Computed values

ZrPdSn in P63/mmc by HSE03 => DOS near EF (about ±0.4 eV) 0.566 states/eV per atom
FeMoRh14 in P4/mmm, silver replacing rhodium (AgRh) (site 2 of 5), on 1 of 28 sublattice sites by r2SCAN+rVV10 => energy of substitution 0.41 eV